DFT results

* adsorbate-free β-Si3N4(0001), etch step *Si + *NH2 + HBr(g) → *Si-Br + NH3(g) (HBr turning NH2 into NH3; once the site has reacted with 2 HBr), periodic slab with a lateral area of 1.50 nm²: r2SCAN+rVV10 (remark: a ligand bridges two atoms, which the equation doesn't show; the surface is metastable, as it has a lower form) newly formed Si–Br bond distance in the product state 2.19 Å